First-principles data

Compound	Space group	Case	Functional	Remark	Result
MgTiPd14	P4/mmm	neutral O interstitial, 32-atom cell	SCAN+rVV10	-	electronic density of states near the Fermi level (within about 0.4 eV) 1.017 states/eV per atom
monoclinic InO2Sn	C2/m, No. 12	-	HSE06	-	electronic density of states near the Fermi level (within about 0.4 eV) 0.105 states/eV per atom
AgCu4AuSn2	Amm2	Zn substituting for Ag, 1 in 4	optPBE-vdW	-	electronic density of states near the Fermi level (within about 0.4 eV) 0.265 states/eV per atom
cubic AuCu4La	F-43m, No. 216	-	LDA	-	electronic density of states near the Fermi level (within about 0.4 eV) 0.467 states/eV per atom
monoclinic GaGeTa2V2	C2/m, No. 12	-	HSE06	-	electronic density of states near the Fermi level (within about 0.4 eV) 0.436 states/eV per atom; formation energy referenced to the Imma phases of TaVGa and TaVGe -23.49 meV atom⁻¹
tetragonal Ir4Ru5	I4/mmm, No. 139	-	r2SCAN	-	electronic density of states near the Fermi level (within about 0.4 eV) 0.869 states/eV per atom
Nb4Ir3Rh	Pmmm	neutral B interstitial, 32-atom cell	HSE06	-	electronic density of states near the Fermi level (within about 0.4 eV) 0.599 states/eV per atom
tetragonal Ga2YZn2	I4/mmm, No. 139	-	MS-B86bl	doubtful: differences from other cells or methods may come from unequal k-meshes, smearings or other settings	electronic density of states near the Fermi level (within about 0.4 eV) 0.250 states/eV per atom
trigonal Al2C4Ta5Ti	P3m1, No. 156	-	HSE12	-	electronic density of states near the Fermi level (within about 0.4 eV) 0.188 states/eV per atom
trigonal AsSn4Te7	P-3m1, No. 164	-	rVV10	-	electronic density of states near the Fermi level (within about 0.4 eV) 0.500 states/eV per atom
CaCu3Se3	R-3	Mg substituting for Ca, 1 in 4	LDA	-	electronic density of states near the Fermi level (within about 0.4 eV) 0.593 states/eV per atom
orthorhombic MoPt2	Cmcm, No. 63	neutral interstitial O atom, 36-atom cell	optB86b-vdW	-	electronic density of states near the Fermi level (within about 0.4 eV) 0.611 states/eV per atom
HfNi4Si2	P42/mnm	neutral Ni vacancy, 28-atom cell	r2SCAN+rVV10	-	electronic density of states near the Fermi level (within about 0.4 eV) 0.714 states/eV per atom
trigonal Ba6PtSb2	P31m, No. 157	Ge atom occupying a Sb lattice site, 1 in 6	TM	-	electronic density of states near the Fermi level (within about 0.4 eV) 0.919 states/eV per atom
CuInSn2	P4/mmm	-	r2SCAN+D3(BJ)	-	electronic density of states near the Fermi level (within about 0.4 eV) 0.374 states/eV per atom
rhombohedral C5Nb2Ti3	R-3m, No. 166	neutral C monovacancy (site 2 of 3), 40-atom cell	r2SCAN	-	electronic density of states near the Fermi level (within about 0.4 eV) 0.280 states/eV per atom
Ni2Cu3AlIn4	Cm	-	HSE06	-	electronic density of states near the Fermi level (within about 0.4 eV) 0.248 states/eV per atom
triclinic Co2Ti5	P-1, No. 2	Ta atom occupying a Ti lattice site (12-fold site), 1 in 20	LDA	-	electronic density of states near the Fermi level (within about 0.4 eV) 1.138 states/eV per atom
orthorhombic AsP2Pd3Sr2	Immm, No. 71	neutral Sr monovacancy (next to 4 As, 2 P and 8 Pd), 32-atom cell	PBEsol	-	electronic density of states near the Fermi level (within about 0.4 eV) 0.430 states/eV per atom
hexagonal Au2Ga2Sb	P6_3/mmc, No. 194	neutral Au-on-Sb antisite defect, 30-atom cell	LDA	-	electronic density of states near the Fermi level (within about 0.4 eV) 0.356 states/eV per atom
PdFeCu3Ni2	P1	-	HISS	-	electronic density of states near the Fermi level (within about 0.4 eV) 0.247 states/eV per atom; spin polarization ratio near the Fermi energy -16.64 %; highest spin magnetic moment among all atomic sites 3.463 μB
hexagonal NbSe2	P6_3/mmc, No. 194	Br atom occupying a Se lattice site (site 2 of 2), 1 in 32	GFN1-xTB (tight binding)	doubtful: it relaxed to a cell whose proportions differ from the given one's by over 8%	electronic density of states near the Fermi level (within about 0.4 eV) 0.997 states/eV per atom
tetragonal Au2Cu3	P4/m, No. 83	Pt atom occupying an Au lattice site, 1 in 12	HSE06	-	electronic density of states near the Fermi level (within about 0.4 eV) 0.211 states/eV per atom
cubic In2Pt	Fm-3m, No. 225	Sn atom occupying a Pt lattice site, 1 in 8	LAK	-	electronic density of states near the Fermi level (within about 0.4 eV) 0.344 states/eV per atom
Zr3Co2Zn	P4/mmm	neutral Zn vacancy, 24-atom cell	HISS	doubtful: the cells may be in different spin or electronic states, so their differences needn't come from the stated change	electronic density of states near the Fermi level (within about 0.4 eV) 0.434 states/eV per atom; total magnetic moment per cell 6.56 μB
Heusler GeLiNi2	-	Pt atom occupying a Ni lattice site, 1 in 16	r2SCAN	-	electronic density of states near the Fermi level (within about 0.4 eV) 0.570 states/eV per atom
fluorite-type AuIn2	-	Y atom occupying an In lattice site, 1 in 16	SOGGA	-	electronic density of states near the Fermi level (within about 0.4 eV) 0.348 states/eV per atom
NbMo3S4Se4	P-6m2	neutral S-on-Se antisite (next to 3 Mo), 36-atom cell	MS-PBEl	-	electronic density of states near the Fermi level (within about 0.4 eV) 0.218 states/eV per atom
rhombohedral C3Hf2NTi2	R-3m, No. 166	neutral Ti monovacancy, 32-atom cell	PBEsol	-	electronic density of states near the Fermi level (within about 0.4 eV) 0.227 states/eV per atom
rhombohedral MgScSe2	R3m, No. 160	P atom occupying a Se lattice site (site 1 of 2), 1 in 14	LDA	-	electronic density of states near the Fermi level (within about 0.4 eV) 0.512 states/eV per atom
rhombohedral InLa4Zn2	R-3m, No. 166	neutral interstitial O atom, 28-atom cell	HSE06	-	electronic density of states near the Fermi level (within about 0.4 eV) 0.701 states/eV per atom
rhombohedral Ba3Cu2Pt7	R-3m, No. 166	neutral Pt-on-Cu antisite defect, 36-atom cell	HSE06	-	electronic density of states near the Fermi level (within about 0.4 eV) 0.318 states/eV per atom